Computed values

| Formula | Space group | Case | Theory | Remark | Result |
|---|---|---|---|---|---|
| BaPd3Au2 | P6/mmm | - | DFT (LDA) | - | formation energy from the elements -0.5 eV atom⁻¹ |
| Na3Ag3Sb2 | R-3m | - | MS2 | - | formation energy from the elements -0.2 eV atom⁻¹ |
| LaPdMgGa2 | F222 | - | hybrid DFT (HSE06) | - | density of states within about 0.2 eV of the Fermi energy 0.664 states/eV per atom |
| half-Heusler ZrNiGe | F-43m | - | DFT (LDA) | - | calculated E_g 0.7 eV |
| WTaSi2 | P-6m2 | - | SCAN | - | density of states within about 0.2 eV of the Fermi energy 0.454 states/eV per atom; mean Fermi velocity ⟨v_F⟩ 4.800 10⁵ m/s |
| γ-TiCu | - | +3% (110) biaxial strain | SevenNet-l3i5 (machine-learned potential) | without LO-TO splitting | highest phonon wavenumber at q = 0 (without LO–TO splitting) 277 cm-1 |
| Fe3Co4Ge | P4/mmm | external pressure of 8 GPa | DFT (r2SCAN) | - | average volume per atom 11 Å^3/atom |
| Y2ZnAl | Fm-3m | - | DFT-PBEsol | doubtful: two programs disagree under PBEsol | electron-phonon coupling parameter 0.259 |
| TiMnRhGe | F-43m | - | hybrid DFT (HSE06) | - | m_e* 3.57 m_0 |
| CsScSe2 | R-3m | - | HSE03 | - | calculated direct band gap 2.729 eV |
| Ti8Mo2NiPt | I4/mmm | - | DFT-PBEsol | - | lowest optical-branch frequency at the BZ center (negative for an imaginary mode) 49.11 cm-1 |
| CsRbS | P42/mmc | - | DFT-PBEsol | - | elastic stiffness c13 10.09 GPa; elastic stiffness c33 29.29 GPa; elastic stiffness c44 5.03 GPa; Poisson's ratio (Hill) 0.322; polycrystalline P-wave velocity 2.717 km/s; isotropic aggregate V_S 1.392 km/s |